DFT results

With r²SCAN+rVV10, we obtain for the etch step *AlF2 + HF(g) → *AlF2-F + H (on 1 O), where F is shared with Al (HF splitting its H-F bond; once the site has reacted with 2 HF) on adsorbate-free α-Al₂O₃(0001) (simulation cell with a 1.37 nm² cross-section parallel to the surface) a length of the new Al-F bond in the product of 1.99 Å.